Calculated properties

At the DFT (r2SCAN) level, orthorhombic HgZn2S2Se in Imm2 shows a cell volume per atom of 22 Å3/atom.

At the DFT (r2SCAN) level, cubic Fe2NiPb in F-43m shows a density ρ of 10.96 g/cc, a nearest-neighbor distance averaged over all atoms of 2.648 Å, an a of 6.116 Å and a mean Pb-site bond distance (CN = 8) of 2.648 Å.

At the r2SCAN+rVV10 level, trigonal Ga8P4As3Sb in P3m1 shows a cell volume per atom of 22 Å3/atom.

At the GFN1-xTB (tight binding) level, Ga3BP4 in R3m shows a polycrystalline shear modulus in the Voigt-Reuss-Hill approximation of 40.18 GPa, a Young's modulus E in the Hill approximation of 103.8 GPa, an elastic stiffness coefficient c11 of 132.2 GPa, an elastic stiffness coefficient c12 of 62.34 GPa, an elastic stiffness coefficient c13 of 46.25 GPa and an elastic stiffness coefficient c33 of 174.2 GPa.

According to DFT (LDA), rhombohedral MoF3 (molybdenum trifluoride) in R-3c (remark: not the ground state; doubtful: it relaxed to a cell whose proportions differ from the given one's by over 8%) has a net spin moment of 0.8 μB/atom.

According to DFT (PBEsol), hexagonal TiNiGe in P-6m2 (with the lattice vectors of TiIrGe) (remark: without LO-TO splitting) has a top zone-centre optical mode of 229 cm⁻¹.

At the Stillinger-Weber (force field) level, 4H-zinc sulfide (+3.6% isotropic strain within the (0001) plane) shows a strain energy of 15.61 meV/atom and a mean biaxial stress (tension positive) of 3.872 GPa.

At the SOGGA level, HT-TiPtGe shows a cell volume per atom of 15 Å3/atom.